r²SCAN+D3(BJ)-ATM predicts that La3Pd2Ag [R-3c, #167] has a density of electronic states g(E) within roughly 0.4 eV on either side of the Fermi level of 0.863 states/eV per atom.

r²SCAN predicts that a neutral nickel-site vacancy (next to 6 Al and 2 Ti) in TiCoNi4Al4 [P1, #1] (periodic cell with 30 atoms) has a density of electronic states g(E) within roughly 0.4 eV on either side of the Fermi level of 0.540 states/eV per atom.

optB88-vdW predicts that a (100)-oriented KFeAgF6 surface [C2, #5] (11.8 Å slab) has an EA of 6.82 eV.

GGA-PBEsol predicts that a (100) film of Sc2AlN3 (about 11 Å thick ({211} on the underlying cubic axes), with In for the outermost Sc) has an average distance from each atom to its closest neighbor of 2.062 Å, a separation of the outermost nuclei along the surface normal of 9.690 Å and a nearest-neighbour separation between a substitutional atom and the host film of 2.188 Å.

optB86b-vdW gives a (010)-oriented Y2Rh2Zn surface [Immm, #71] (11.6 Å slab) a work function of 3.67 eV.

LDA predicts that ordered Zr0.375Ti0.625Si [Pm, #6] (remark: doubtful: it includes the strain energy of another functional's geometry) has a heat of formation of -0.88 eV atom⁻¹.

r²SCAN gives the (110) surface of RbAg3Te2 [C2/m] (4.3 Å film) an E_vac − E_VBM of 4.47 eV.

r²SCAN predicts that cadmium on the aluminum site in ordered In0.5Al0.5P0.5As0.5 [P-4m2, #115] (doped with 6.25% cadmium) has an a-axis lattice constant of 4.088 Å, a unit-cell edge length c of 11.65 Å, an average nearest-neighbor distance at the 4-coordinate dopant site of 2.585 Å and a change in average atomic volume of 0.649 %.

DD-r²SCANH+SOC predicts that a neutral sulfur self-interstitial in ordered Ga0.5Al0.5Se0.5S0.5 [P3m1, #156] (periodic cell with 36 atoms) has a computed maximum bandgap in the neighbourhood of the Fermi energy of 2.197 eV and a computed electronic gap between occupied and empty levels of 2.197 eV.

HSE06 gives a (001)-oriented scheelite-type potassium pertechnetate surface [I41/a, #88] (12.6 Å slab) a computed band gap of 4.78 eV.

PET-OMat-S (machine-learned potential) gives a (001)-oriented Ti8Zn surface [I4/mmm, #139] (7.8 Å slab) an E_surf of 1.52 J/m2.

r²SCAN+SOC predicts that a (100)-oriented TiRh2Si surface [I4/mmm, #139] (3.9 Å slab) has a work function of 4.12 eV.